DFT results

compound; symmetry; case; functional; result
CrPt4Ni3; C2/m; point defect Li_Ni (next to 4 Ni and 8 Pt), 1 in 12; HSEsol; "DOS near EF (about ±0.4 eV) 0.312 states/eV per atom; electron spin polarization in an energy window around EF -17.38 %; net μ_spin per cell 28.08 μB; maximum local spin moment 3.144 μB"
NbMoS2Se2; P-1; -; v2-sregTM; DOS near EF (about ±0.4 eV) 0.548 states/eV per atom
TiMnPd6; P4/mmm; -; DFT-r2SCAN; "DOS near EF (about ±0.4 eV) 0.697 states/eV per atom; electron spin polarization in an energy window around EF 0.11 %; maximum local spin moment 4.191 μB"
Mg5Zn2In; Fmmm; -; N12; DOS near EF (about ±0.4 eV) 0.377 states/eV per atom
TiVO4; Pnc2; neutral point defect Va_V, 24-atom cell; DFT (LDA); "DOS near EF (about ±0.4 eV) 0.267 states/eV per atom; electron spin polarization in an energy window around EF -29.49 %; net μ_spin per cell 0.989 μB; maximum local spin moment 0.386 μB"
TaW4Si10; I4/mmm; point defect Ge_Si (site 5 of 5), 10% Ge; DFT-HSE06; DOS near EF (about ±0.4 eV) 0.131 states/eV per atom
La2Zn4Ga3Sn; C222; -; SOGGA; DOS near EF (about ±0.4 eV) 0.280 states/eV per atom
V4InC2Sb; P-6m2; -; r2SCAN+SOC; DOS near EF (about ±0.4 eV) 0.734 states/eV per atom
RuIrO4; I41md; neutral point defect Vac_Ru, 24-atom cell; vdW-DF2; DOS near EF (about ±0.4 eV) 0.556 states/eV per atom
TiNi2Si6; P-3m1; -; HISS; DOS near EF (about ±0.4 eV) 0.264 states/eV per atom
La3Se4; I-43d; -; optB88-vdW; DOS near EF (about ±0.4 eV) 0.792 states/eV per atom
Hf3NiSi3; C2/m; -; DFT-HSE06; DOS near EF (about ±0.4 eV) 0.318 states/eV per atom
Mo3Ru; Pm-3n; -; r2SCAN+SOC; DOS near EF (about ±0.4 eV) 1.033 states/eV per atom
Ni3AgCu2Sn2; P-4m2; neutral Ag-on-Cu antisite, 32-atom cell; DFT-r2SCAN; DOS near EF (about ±0.4 eV) 0.494 states/eV per atom
CaMgScIn; F-43m; point defect Zr_Sc, 1 in 8; SOGGA; DOS near EF (about ±0.4 eV) 0.716 states/eV per atom
Nb3NiS6; P6322; point defect Mn_Ni, 1 in 4; r2SCAN+rVV10; "DOS near EF (about ±0.4 eV) 0.388 states/eV per atom; electron spin polarization in an energy window around EF 19.17 %; net μ_spin per cell 9.168 μB; maximum local spin moment 4.208 μB"